{"compound": "CH6N2", "space_group": "P2_1/c", "method": "r²SCAN+rVV10", "average on-site IFC (C) [N/m]": 829, "average on-site IFC (H) [N/m]": 243, "average on-site IFC (N) [N/m]": 697}
{"compound": "C8H4KNO2", "space_group": "P2_1/c", "method": "r²SCAN+rVV10", "average on-site IFC (K) [N/m]": 42, "average on-site IFC (C) [N/m]": 795, "average on-site IFC (O) [N/m]": 435, "average on-site IFC (N) [N/m]": 536, "average on-site IFC (H) [N/m]": 226}
{"compound": "calcium nickel manganese oxide (Ca2NiMnO6)", "space_group": "P312", "method": "r²SCAN+U", "average on-site IFC (Ca) [N/m]": 126, "average on-site IFC (Ni) [N/m]": 577, "average on-site IFC (Mn) [N/m]": 497, "average on-site IFC (O) [N/m]": 215}
{"compound": "LuZnPO", "space_group": "R-3m", "method": "r2SCAN", "average on-site IFC (Lu) [N/m]": 180, "average on-site IFC (Zn) [N/m]": 110, "average on-site IFC (P) [N/m]": 169, "average on-site IFC (O) [N/m]": 158}
{"compound": "F6 Hg4 O1", "space_group": "P6_3mc", "method": "r2SCAN", "average on-site IFC (Hg) [N/m]": 138, "average on-site IFC (O) [N/m]": 197, "average on-site IFC (F) [N/m]": 61}
{"compound": "Sb3 Se8 V1", "space_group": "R-3m", "method": "r²SCAN+rVV10", "average on-site IFC (V) [N/m]": 151, "average on-site IFC (Sb) [N/m]": 138, "average on-site IFC (Se) [N/m]": 94}
{"compound": "silver manganese aluminum telluride (Ag2MnAlTe4)", "space_group": "I-4", "method": "r²SCAN+rVV10", "average on-site IFC (Ag) [N/m]": 59, "average on-site IFC (Mn) [N/m]": 101, "average on-site IFC (Al) [N/m]": 124, "average on-site IFC (Te) [N/m]": 107}
{"compound": "low-temperature monoclinic BaBiO3", "space_group": "P21/c", "method": "r2SCAN", "average on-site IFC (Ba) [N/m]": 83, "average on-site IFC (Bi) [N/m]": 298, "average on-site IFC (O) [N/m]": 102}
{"compound": "copper magnesium aluminum oxide (CuMg14AlO16)", "space_group": "P4/mmm", "method": "r2SCAN", "average on-site IFC (Cu) [N/m]": 70, "average on-site IFC (Mg) [N/m]": 191, "average on-site IFC (Al) [N/m]": 261, "average on-site IFC (O) [N/m]": 198}
{"compound": "MgPtAsO6", "space_group": "P-31c", "method": "r2SCAN", "average on-site IFC (Mg) [N/m]": 104, "average on-site IFC (Pt) [N/m]": 795, "average on-site IFC (As) [N/m]": 393, "average on-site IFC (O) [N/m]": 253}
{"compound": "strontium palladium platinum oxide (SrPdPt2O6)", "space_group": "Cmmm", "method": "r2SCAN", "average on-site IFC (Sr) [N/m]": 160, "average on-site IFC (Pd) [N/m]": 310, "average on-site IFC (Pt) [N/m]": 594, "average on-site IFC (O) [N/m]": 247}
{"compound": "erbium iron oxide (ErFeO3)", "space_group": "Pnma", "method": "r²SCAN+U", "average on-site IFC (Er) [N/m]": 228, "average on-site IFC (Fe) [N/m]": 259, "average on-site IFC (O) [N/m]": 186}
{"compound": "cobalt scandium telluride (CoScTe)", "space_group": "F-43m", "method": "r2SCAN", "average on-site IFC (Co) [N/m]": 133, "average on-site IFC (Sc) [N/m]": 147, "average on-site IFC (Te) [N/m]": 182}
{"compound": "C12H10Li2O6", "space_group": "C2/c", "method": "r²SCAN+rVV10", "average on-site IFC (Li) [N/m]": 78, "average on-site IFC (H) [N/m]": 245, "average on-site IFC (C) [N/m]": 796, "average on-site IFC (O) [N/m]": 462}
{"compound": "As1 Se3 Si1", "space_group": "R-3", "method": "r²SCAN+rVV10", "average on-site IFC (Si) [N/m]": 252, "average on-site IFC (As) [N/m]": 125, "average on-site IFC (Se) [N/m]": 117}
{"compound": "NiAs-type PtSb", "space_group": "P63/mmc", "method": "r2SCAN", "average on-site IFC (Pt) [N/m]": 111, "average on-site IFC (Sb) [N/m]": 118}